Simulation summary

Crystal	Symmetry	System	Theory	Result
zinc-blende SiSn	-	-	GFN1-xTB (tight binding)	atomic volume 27.5 Å³/atom
Rb2NiTe2	Immm	+1% uniaxial strain along [010]	AM05	atomic volume 33.7 Å³/atom
Ba2MnFeO6	P4/mmm	+2% isotropic strain within the (001) plane	PET-OMat-S (machine-learned potential)	E(ε) − E(0) 6.101 meV atom⁻¹; average in-plane stress (tensile positive) 3.570 GPa
AlTa3Co8	P3m1	-	DFT-LDA	atomic volume 11.7 Å³/atom
Li2Mn3NbO8	Cc	-	PBE+U	total magnetic moment per atom 0.00 μ_B/atom
theta-CuGa2	-	+1.5% isotropic strain within the (001) plane	PET-OMat-S (machine-learned potential)	E(ε) − E(0) 2.375 meV atom⁻¹; average in-plane stress (tensile positive) 1.545 GPa
CuGe2Pb3O6	P4mm	-	LDA+U	computed band gap 0.00 eV
Li8ZrO6	R-3	sheared by +1.8% between the [11-20] and [1-100] axes	GGA-PBEsol	avg. NN distance rNN 1.926 Å; shortest Li nearest-neighbour distance 1.868 Å; largest Li–ligand distance in the first coordination shell 2.638 Å